RPBE//r²SCAN+rVV10 run on H-terminated Si(001)-(2×1) except at the reaction site, reaction GeH4(g) → GeH3* + H* (dissociative adsorption) at neighbouring atoms of two dimers in one row (bare Si and bare Si), 2.36 nm² cell (remark: not checked against measurements) finished: adsorption energy before reaction (negative if bound) = -0.01 eV, reaction energy (from the separated reactants to the product) = -2.19 eV
HSE06-D3(BJ)//r²SCAN+rVV10 run on α-cristobalite SiO2(101) with 4.9 single silanols per nm², reaction O-SiH(NMe2)2* + O3 → O-Si(NMe2)2(OOOH)* (oxidant's insertion; following O-H* + SiH(NMe2)3 → O-SiH(NMe2)2* + HNMe2; the grafted Si is bonded to one O of the surface), 1.63 nm² cell (remark: not checked against measurements) finished: adsorption energy before reaction (negative if bound) = -0.26 eV, reaction energy (from the separated reactants to the product) = -3.73 eV, reaction energy (from the separated reactants to the product, at the best site found) = -3.83 eV
r²SCAN+rVV10 run on biaxially strained (+1.5%) clean Ge(001)-(2×1), reaction SiH3CH3(g) → SiH2CH3* + H* (dissociative adsorption) at the two atoms of one dimer (bare Ge and bare Ge), 2.64 nm² cell (remark: not checked against measurements) finished: adsorption energy before reaction (negative if bound) = -0.52 eV, reaction energy (from the separated reactants to the product) = -1.62 eV
RPBE//r²SCAN+rVV10 run on H-terminated Si(001)-(2×1) except at the reaction site, reaction SiH3CH3(g) → SiH3* + CH3* (dissociative adsorption) at the two atoms of one dimer (bare Ge and bare Ge), 2.36 nm² cell (remark: not checked against measurements) finished: adsorption energy before reaction (negative if bound) = 0.19 eV, reaction energy (from the separated reactants to the product) = -0.96 eV
HSE06-D3(BJ)//r²SCAN+rVV10 with a ωB97M-V cluster correction run on 4H-SiC(0001), with one OH on each top Si atom, etch step (*C)3Si(OH) + H2O(g) → (*C)2Si(OH)2 + *CH (H2O breaking the Si-C back bond), 0.98 nm² cell (remark: not checked against measurements; on the hexagonally stacked one of this polytype's two terraces) finished: adsorption energy before reaction (negative if bound) = -0.41 eV, reaction energy (from the separated reactants to the product) = 1.94 eV
HSE06-D3(BJ)//r²SCAN+rVV10 run on hydroxylated α-Al2O3(0001) with 15.3 bridging OH/nm², reaction OH* + MeSO3H → O3SMe* + H2O (surface group's replacement), 1.37 nm² cell (remark: not checked against measurements) finished: adsorption energy before reaction (negative if bound) = -1.09 eV, reaction energy (from the separated reactants to the separated products) = -0.85 eV
r²SCAN+rVV10 run on anatase TiO2 (101) surface without adsorbates, etch step CH2F2(g) → CH2F (on 1 O and 1 Ti) + F (on 1 Ti) (CH2F2 breaking its C-F bond), 1.16 nm² cell (remark: not checked against measurements) finished: adsorption energy before reaction (negative if bound) = -0.59 eV, reaction energy (from the separated reactants to the product) = -1.39 eV
ωB97M-V//r²SCAN+rVV10 run on β-Si3N4(0001) surface with 6.0 NH2/nm² and 6.0 NH/nm², reaction N-ZrCl3* + NH3 → N-ZrCl2(NH2)* + HCl (co-reactant's ligand exchange; following N-H* + ZrCl4 → N-ZrCl3* + HCl; the grafted Zr is bonded to one N and three NH2 of the surface), 1.50 nm² cell (remark: not checked against measurements) finished: adsorption energy before reaction (negative if bound) = -0.49 eV, reaction energy (from the separated reactants to the separated products) = 1.30 eV, reaction energy (from the separated reactants to the separated products, at the best site found) = 1.27 eV, reaction energy (from the separated reactants to the adsorbed products, before desorption) = 0.87 eV, desorption energy of the gaseous product = 0.43 eV